formula  system  functional  remark  result
gas-phase reaction Al(CH3)3 + cyclo[CH2SiH2CH2SiH2] → Al(CH2SiH2CH2SiH2CH3)(CH3)2  second reactant: a molecular model of a carbosilane ring of two Si; surface modeled: a low-k organosilicate  ωB97X-D3(BJ)  -  Al–C bond distance (reacting bond, first reactant) 1.96 Å; Mayer's bond order for the reacting aluminum-carbon bond in the first-listed reactant 1.05; Hirshfeld atomic charge on aluminum in reactant 1 0.59 e; Si–C interatomic distance for the bond undergoing reaction in the second reactant 1.89 Å; Mayer bond order of the reacting Si-C bond in the second reactant 1.03; Hirshfeld stockholder charge on the Si atom where the second reactant reacts 0.34 e
transition state of the gas-phase reaction Al(CH3CH(CH3)O)(CH3)2 + HOSiH2OSiH2OH → Al(OSiH2OSiH2OH)(CH3CH(CH3)O)(CH3) + CH4  singlet path, step 1 of 2; path: direct proton transfer from the second OH; second reactant: a molecular model of a pair of neighbouring silanols; surface modeled: silica  ωB97X-D3(BJ)  -  length of the Al–C bond that is cleaved in the reaction 2.10 Å; Mayer bond order of the Al–C bond broken in the reaction 0.74; H-O distance (shorter bond that the reaction breaks) 0.98 Å; H-O Mayer bond order (shorter bond that the reaction breaks) 0.86; H-O distance (longer bond that the reaction breaks) 1.16 Å; H-O Mayer bond order (longer bond that the reaction breaks) 0.43
complex between the products Al(CH3)2F and Si(CH3)(OSiH3)3 of the gas-phase reaction of Al(CH3)3 with SiF(OSiH3)3  singlet; second reactant: a molecular model of a fluoride; surface modeled: silica  ωB97X-D3(BJ)  -  length of the Al–C bond that is cleaved in the reaction 3.79 Å; Mayer bond order of the Al–C bond broken in the reaction 0.00; length of the Si–F bond that is cleaved in the reaction 2.85 Å; Mayer bond order of the Si–F bond broken in the reaction 0.06; Al–F distance (bond formed in the reaction) 1.71 Å; MBO(Al–F) for the bond formed during the reaction 0.86
reactant complex of the gas-phase ligand exchange Ni(CH2CHCH2)Cp + Al(CH3)3 → Ni(CH2CHCH2)(CH3) + Al(CH3)2Cp  singlet  ωB97X-D3(BJ)  -  Al–C distance (bond formed in the reaction) 2.93 Å; MBO(Al–C) for the bond formed during the reaction 0.19
reactant complex of the gas-phase ligand exchange Ru(C2H5)Cp(CO)2 + Al(CH3)3 → Ru(CH3)Cp(CO)2 + Al(C2H5)(CH3)2  singlet  ωB97X-D3(BJ)  -  Al–C distance (bond formed in the reaction) 3.34 Å; MBO(Al–C) for the bond formed during the reaction 0.03
gaseous Al(iPr)Cl2⁺  doublet, cation of: dichloro(isopropyl)aluminium  ωB97X-D3(BJ)  -  aluminum–carbon distance (centre to ligand) 2.133 Å; aluminum–chlorine distance (centre to ligand) 2.031 Å; C–Al–Cl valence angle 111 °; Cl–Al–Cl angle 138 °
TS of the ligand exchange Al(C2H5)3(g) + AlH3(g) → AlH(C2H5)2(g) + AlH2(C2H5)(g)  singlet path, step 2 of 2  ωB97X-D3(BJ)  -  Al–C distance (bond formed in the reaction) 1.99 Å; MBO(Al–C) for the bond formed during the reaction 0.91
transition state of the gas-phase ligand exchange Ni(CH2CHCH2)Cp + AlCl3 → NiCpCl + Al(CH2CHCH2)Cl2  singlet path, step 1 of 2  ωB97X-D3(BJ)  spin-contaminated  Al–C distance (bond formed in the reaction) 2.10 Å; MBO(Al–C) for the bond formed during the reaction 0.66
gaseous AlMe2(OPh)⁺  doublet, cation of: dimethyl(phenoxo)aluminium  ωB97X-D3(BJ)  -  aluminum–carbon distance (centre to ligand) 1.921 Å; aluminum–oxygen distance 1.789 Å; C–Al–C angle 139 °; C–Al–O valence angle 111 °
gaseous Al(CH3CH(CH2)CH3)2(Me-amd)  Me-amd: N,N'-dimethylacetamidinate  PBE0-D3(BJ)  -  Al-C bond length (central atom to ligand) 1.979 Å; shortest Al-N distance from center to ligand 1.941 Å; length of the longest bond between the Al center and a ligand N atom 1.944 Å; IAO partial charge of the central Al atom 1.06 e; Bader partial charge on the central aluminum atom 2.38 e
gaseous AlMe2(OtBu)  name: (tert-butoxo)dimethylaluminium  ωB97X-D3(BJ)  -  aluminum–carbon distance (centre to ligand) 1.953 Å; aluminum–oxygen distance 1.697 Å; C–Al–C angle 122 °; minimum C-Al-O angle 116 °; maximum bond angle θ(C-Al-O) 122 °
gaseous AlEt3(NH2Me)  -  PBE0-D3(BJ)  -  Al-C bond length (central atom to ligand) 1.990 Å; Al-N bond length (central atom to ligand) 2.061 Å; IAO partial charge of the central Al atom 1.02 e; Q_Bader of the central Al 2.34 e